Calculated properties

orthorhombic La5Ge2P2 (Cmce, no. 64) by r2SCAN+rVV10 => second-order elastic constant C44 27.9 GPa, second-order elastic constant C55 36.4 GPa, second-order elastic constant C66 12.3 GPa
triclinic GaSe2 (P-1, no. 2) by r2SCAN+rVV10 => second-order elastic constant C11 80.5 GPa, second-order elastic constant C12 18.0 GPa, second-order elastic constant C13 10.0 GPa, second-order elastic constant C22 31.0 GPa, second-order elastic constant C23 21.5 GPa, second-order elastic constant C33 45.8 GPa
orthorhombic Mn2CoB2 (Cmmm, no. 65) by r2SCAN => second-order elastic constant C11 447 GPa, second-order elastic constant C12 122 GPa, second-order elastic constant C13 131 GPa, second-order elastic constant C22 446 GPa, second-order elastic constant C23 129 GPa, second-order elastic constant C33 337 GPa
orthorhombic ordered Zr0.1875Ti0.8125 (Amm2, no. 38) by r2SCAN => second-order elastic constant C11 171 GPa, second-order elastic constant C12 75.5 GPa, second-order elastic constant C13 81.7 GPa, second-order elastic constant C22 183 GPa, second-order elastic constant C23 74.5 GPa, second-order elastic constant C33 173 GPa
monoclinic C8H12CdN8O4 (P21/c, no. 14) by r2SCAN+rVV10 => second-order elastic constant C11 32.9 GPa, second-order elastic constant C12 16.3 GPa, second-order elastic constant C13 39.3 GPa, second-order elastic constant C22 28.6 GPa, second-order elastic constant C23 19.8 GPa, second-order elastic constant C33 92.8 GPa
brownmillerite Sr2MnAlO5 by r2SCAN+U => second-order elastic constant C44 69.1 GPa, second-order elastic constant C55 70.6 GPa, second-order elastic constant C66 73.5 GPa
orthorhombic Y4Zn3Al (Pmmm, no. 47) by r2SCAN => second-order elastic constant C44 25.0 GPa, second-order elastic constant C55 57.0 GPa, second-order elastic constant C66 58.3 GPa
monoclinic C7H11N3O5 (P21, no. 4) by r2SCAN+rVV10 => second-order elastic constant C44 5.9 GPa, second-order elastic constant C55 4.1 GPa, second-order elastic constant C66 10.5 GPa, second-order elastic constant C15 2.3 GPa, second-order elastic constant C25 -0.1 GPa, second-order elastic constant C35 7.0 GPa
Ba4PtCuZn2 (P-6m2) by r2SCAN+rVV10 => second-order elastic constant C11 32.3 GPa, second-order elastic constant C12 19.9 GPa, second-order elastic constant C13 7.3 GPa, second-order elastic constant C33 14.1 GPa, second-order elastic constant C44 2.8 GPa
orthorhombic Ca2ZnWN4 (Pmn21, no. 31) by r2SCAN (remark: elastically unstable) => second-order elastic constant C44 52.8 GPa, second-order elastic constant C55 39.0 GPa, second-order elastic constant C66 -7.2 GPa
BiAlS (C2/m) by r2SCAN+rVV10 => second-order elastic constant C46 2.5 GPa
tetragonal ordered BaIn2.5Ga1.5 (P-4m2, no. 115) by r2SCAN => second-order elastic constant C11 64.7 GPa, second-order elastic constant C12 35.6 GPa, second-order elastic constant C13 29.8 GPa, second-order elastic constant C33 80.1 GPa, second-order elastic constant C44 23.1 GPa, second-order elastic constant C66 28.3 GPa
La4SnSbTe2 (P2/m) by r2SCAN+rVV10 => second-order elastic constant C46 20.3 GPa
monoclinic sodium hexachlorotitanate(III) (P21/c, no. 14) by r2SCAN+U => second-order elastic constant C11 38.5 GPa, second-order elastic constant C12 20.3 GPa, second-order elastic constant C13 13.0 GPa, second-order elastic constant C22 49.8 GPa, second-order elastic constant C23 15.7 GPa, second-order elastic constant C33 43.5 GPa
monoclinic Ca2Ti2O5Se2 (C2/m, no. 12) by r2SCAN => second-order elastic constant C11 223 GPa, second-order elastic constant C12 44.7 GPa, second-order elastic constant C13 59.5 GPa, second-order elastic constant C22 225 GPa, second-order elastic constant C23 53.1 GPa, second-order elastic constant C33 122 GPa
rhombohedral YRhSi2 (R-3m, no. 166) by r2SCAN => second-order elastic constant C11 250 GPa, second-order elastic constant C12 152 GPa, second-order elastic constant C13 67.5 GPa, second-order elastic constant C33 172 GPa, second-order elastic constant C44 63.5 GPa, second-order elastic constant C14 37.1 GPa
tetragonal Ni5Zn2Sn (I4/mmm, no. 139) by r2SCAN => second-order elastic constant C11 258 GPa, second-order elastic constant C12 117 GPa, second-order elastic constant C13 158 GPa, second-order elastic constant C33 218 GPa, second-order elastic constant C44 108 GPa, second-order elastic constant C66 80.7 GPa
monoclinic Ca3La2Sb3O14 (C2/m, no. 12) by r2SCAN => second-order elastic constant C46 9.2 GPa
orthorhombic CrOF (Cmcm, no. 63) by r2SCAN+U+rVV10 (remark: elastically unstable) => second-order elastic constant C44 25.0 GPa, second-order elastic constant C55 74.5 GPa, second-order elastic constant C66 -6.6 GPa
rhombohedral magnesium thiogallate (R-3m, no. 166) by r2SCAN+rVV10 => second-order elastic constant C11 116 GPa, second-order elastic constant C12 43.1 GPa, second-order elastic constant C13 14.4 GPa, second-order elastic constant C33 52.9 GPa, second-order elastic constant C44 14.3 GPa, second-order elastic constant C14 -1.7 GPa
triclinic perovskite bismuth nickelate by r2SCAN+U => second-order elastic constant C11 243 GPa, second-order elastic constant C12 98.5 GPa, second-order elastic constant C13 75.9 GPa, second-order elastic constant C22 232 GPa, second-order elastic constant C23 95.2 GPa, second-order elastic constant C33 178 GPa
triclinic C4H4CuIN2S (P-1, no. 2) by r2SCAN+rVV10 => second-order elastic constant C11 18.5 GPa, second-order elastic constant C12 13.9 GPa, second-order elastic constant C13 11.5 GPa, second-order elastic constant C22 38.6 GPa, second-order elastic constant C23 18.4 GPa, second-order elastic constant C33 32.7 GPa
orthorhombic Ta3V3B4 (Amm2, no. 38) by r2SCAN => second-order elastic constant C11 495 GPa, second-order elastic constant C12 153 GPa, second-order elastic constant C13 151 GPa, second-order elastic constant C22 535 GPa, second-order elastic constant C23 156 GPa, second-order elastic constant C33 506 GPa
orthorhombic Hf2ZrIn3 (Cmmm, no. 65) by r2SCAN => second-order elastic constant C11 157 GPa, second-order elastic constant C12 84.8 GPa, second-order elastic constant C13 75.2 GPa, second-order elastic constant C22 157 GPa, second-order elastic constant C23 74.5 GPa, second-order elastic constant C33 157 GPa